Computed values

compound & space group & lab value & theory & result \\
\hline
HfMoO2(PO4)2 & P4/n & - & r2SCAN & computed direct band gap 2.43 eV \\
hexagonal BaCdOSe & P6_3mc & - & HSE06 & computed direct band gap 2.66 eV \\
rhombohedral CsH3Mg & R-3m & - & HSE06 & computed direct band gap 4.26 eV \\
orthorhombic BaH3Na & Pnma & - & r2SCAN & computed direct band gap 3.08 eV \\
NaH & Fm-3m & - & r2SCAN & computed direct band gap 5.28 eV \\
WOS2 & C2221 & - & HSE06 & computed direct band gap 2.00 eV \\
KCuTe & P63/mmc & - & HSE06 & computed direct band gap 1.74 eV \\
monoclinic Cu2Se3Si & Cc & - & HSE06 & computed direct band gap 1.45 eV \\
Rb3BS3 & P21/c & - & HSE06 & computed direct band gap 3.73 eV \\
hexagonal LiN2Re & P6_3/mmc & - & HSE06 & computed direct band gap 2.92 eV \\
monoclinic AgAuO2 & C2/m & - & r2SCAN+rVV10 & computed direct band gap 0.44 eV \\
monoclinic BiO2Tl & P2_1/m & - & HSE06 & computed direct band gap 2.94 eV \\
orthorhombic Bi2Ra2Zn & Ibam & - & HSE06 & computed direct band gap 0.78 eV \\
orthorhombic AuBa2BrO2 & Immm & - & HSE06 & computed direct band gap 4.04 eV \\
orthorhombic BeCo2O4 & Pnma & - & HSE06 & computed direct band gap 3.71 eV \\
rhombohedral Al2LaO6Y & R32 & - & r2SCAN & computed direct band gap 5.09 eV \\
monoclinic zirconium nitride fluoride & P2_1/c & - & r2SCAN & computed direct band gap 3.00 eV \\
pyrochlore lutetium dititanate & - & - & r2SCAN & computed direct band gap 3.13 eV \\
monoclinic Au3LaO6 & C2/m & - & HSE06 & computed direct band gap 2.72 eV \\
hexagonal plumbous iodide & P6_3/mmc & PbI2 (2H, P-3m1): band gap = 2.55 eV (single crystal, 4.5 K, extrapolated from n = 2, 3 exciton lines, E perpendicular to c, exciton series limit) & HSE06 & computed direct band gap 3.02 eV \\
NaLi4H5 & I4/m & - & HSE06 & computed direct band gap 4.41 eV \\
monoclinic AlCu2GaO4 & C2/m & - & HSE06 & computed direct band gap 3.14 eV; ρ_calc 5.70 g/cm^3; E_hull (compound itself excluded from the hull) 8 meV atom⁻¹ \\
hexagonal CsGdO2 & P6_3/mmc & - & r2SCAN & computed direct band gap 3.23 eV \\
monoclinic AsSe2Tl & P2_1 & - & HSE06 & computed direct band gap 1.70 eV \\